DFT results

Calculations on zinc replacing silver (next to 9 Ag and 3 Au) in Ag₅Au [P6̄2m, No. 189] (1 in 30) with SOGGA (remark: doubtful: it includes the strain energy of another functional's geometry) yield a substitution energy of -0.1 eV.

With DFT (PBEsol), we obtain for germanium replacing indium in InLa₃Mg₂ [C2/m, No. 12] (1 in 4) a substitution energy of -0.5 eV.

With r2SCAN meta-GGA, we obtain for Pb₂CN₂BrCl [Cm, No. 8] a hole mass (harmonic mean over directions) of 0.657 m_e, a shear modulus (Hill average) of 13.41 GPa, a Young's modulus (Hill average) of 35.50 GPa, an energy of mixing from Pb2CN2Cl2 and Pb2CN2Br2 in the C2/m structure of 2.430 meV/atom, a Poisson's ratio (Hill average) of 0.324 and a longitudinal speed of sound in a polycrystal of 2.932 km/s.

With DFT (PBEsol), we obtain for Li substituting for Pd in Ti2Pd2Ni2InAl [P-4m2] (1 in 8) a density of states within about 0.4 eV of the Fermi level of 0.740 states/eV per atom.

Calculations on calcium replacing strontium (site 2 of 2) in Cu₂Sr₅O₈ [I4/mmm, No. 139] (1 in 15) with SevenNet-l3i5 (machine-learned potential) yield a substitution energy of -0.2 eV.

With r2SCAN meta-GGA, we obtain for a neutral Ca vacancy in Ca2NI [P63/mmc] (32-atom cell, from the pure elements) a formation energy of 5.1 eV.

With r2SCAN meta-GGA, we obtain for Pd₂NiPt₃Ca₃Ge₆ [F222, No. 22] a volume of 18 Å³/atom.

Calculations on a neutral vacant nitrogen site (next to 6 Ti) in InTiHfN [P3̄m1, No. 164] (32-atom cell, from the pure elements) with DFT (PBEsol) yield a formation energy of 5.0 eV.

With r2SCAN+SOC, we obtain for lithium replacing gold in Ga₆AuCa [P4/mmm, No. 123] (1 in 4) (remark: doubtful: it includes the strain energy of another functional's geometry) a substitution energy of 0.7 eV.

Calculations on lithium replacing mercury in Hg₂CdTe₃ [F222, No. 22] (1 in 10) with BEEF-vdW yield a density of states within about 0.4 eV of the Fermi level of 0.349 states/eV per atom.

With HSE06 hybrid DFT, we obtain for the (001) surface of Sn3AsTe2 [C2/m] (13.1 Å film) a density of states within about 0.2 eV of the Fermi level of 0.330 states/eV per atom.

Calculations on the (010) facet of MnCO₃ [P2/c, No. 13] (14.3 Å film) with HSE06 hybrid DFT (remark: not the ground state) yield a magnetic moment of 1.0 μB/atom.

With r2SCAN+D3(BJ)-ATM, we obtain for Si substituting for Te in ZnTe [F-43m] (1 in 16) (remark: doubtful: the moment doesn't fit the electron count, so bands are partly filled on this k-mesh) a net spin moment of the cell of 0.889 μB and a largest spin moment on one atom of 0.171 μB.

With DFT (PBEsol), we obtain for a (100) film of HfPd2Au6 (about 12 Å thick (on the ordered crystal's own axes), with Cu for the outermost Au) a mean distance to the nearest neighbour of 2.709 Å, a height between the outermost atoms of 10.12 Å and a distance from a replaced site to the nearest atom of the rest of the film of 2.571 Å.

Calculations on the (112̄0) facet of ZnNiBe₆ [R3̄m, No. 166] (3.7 Å film) with r2SCAN+rVV10 yield a density of states within about 0.2 eV of the Fermi level of 0.330 states/eV per atom.

Calculations on Al₄RhIr₂Ti [R3̄m, No. 166] with DFT (PBEsol) (remark: not the ground state; without LO-TO splitting) yield a highest zone-center phonon of 378 cm-1.